Simulation summary

| formula | case | theory | remark | minimum Al–Cl bond length [Å] | d_max(Al–Cl) [Å] | minimum adsorbate–substrate bond length d(Al–Ir) [Å] | max. Al-Ir bond length (adsorbate-substrate) [Å] | height above the topmost non-hydrogen atom of the adsorbate-free surface [Å] |
|---|---|---|---|---|---|---|---|---|
| bare Ir(111) | Al atom (in AlCl2; bonded to 2 Cl, and to 3 Ir of the surface) of the adsorbed product of the step AlCl3 → AlCl2* + Cl*, coverage 0.98 per nm² | r2SCAN+rVV10 | the product may have lower forms | 2.09 | 2.24 | 2.47 | 2.98 | 2.1 |